1. bare Cu2O(111), surface Cu atom (bonded to O, and to N of the adsorbate; 0.4 Å below the adsorbate-free surface's top heavy atom) beside reacted SiH2(NEt2)2 (split into C8H21N2Si (on Cu and O) and H (on Cu)), coverage 0.81 per nm²: PBEsol ΔSCF on r²SCAN+rVV10 geometries (remark: its lab check passed, but had no case like this; another termination may be more stable; the surface is metastable, as it has a lower form; includes a rearrangement of the slab; other products may be lower; less sure for a transition metal in a compound) Cu 2p3/2 binding energy shift relative to the substrate peak 0.60 eV